DFT results

At the HSE06 on r²SCAN geometries level, Zn2SnO4 (P4122) with Ce on 6.25% of the Zn sites (1.5×10²¹ cm⁻³) (periodic array of neutral dopants, site beside 4 O, at the undoped r2SCAN lattice, site symmetry 2, no spin-orbit coupling) (remark: not checked against measurements) shows a calculated forbidden energy gap of the dopant-free host of 3.226 eV.
According to rev-vdW-DF2, an ordered monolayer of the amine C8H19N (R-NH2 → RNH2*, R = octyl) on bare WC(0001), ending in W (remark: this kind of calculation missed its lab check) has a surface density that minimises the energy per adsorbed molecule (3.9, 4.55 and 5.47 compared) of 3.90 molecules/nm².
According to harmonic transition-state theory on RPBE//rev-vdW-DF2, the loss of one F atom from adsorbed MoF₆ to the Mo(110) surface, leaving MoF₅* and F*, at a CO precoverage of 10.7 per nm² (1.12 nm² cell) (remark: any barrier to entering the layer is left out; may be too fast, as any rise to the separated fragments isn't counted) has a log10 of the reactive sticking probability at 300 °C, assuming no blocking by the layer of -25.9.
At the PBEsol on HSE06 geometries level, a nearest-neighbor C_Si–Ti_Si pair in β-trisilicon tetranitride (space group P6₃/m, No. 176) (charge -3, spin 1/2, about C1 symmetry, nucleus: Ti with 4 N at 1.91 to 2.07 Å, part of the defect and with the most spin) (remark: transition-metal guests' couplings missed their lab check; much of the isotropic part may be the PAW potential's error; the orbital term is left out, and may be large) shows an isotropic part of the ⁴⁷Ti hyperfine tensor of 34.3 MHz.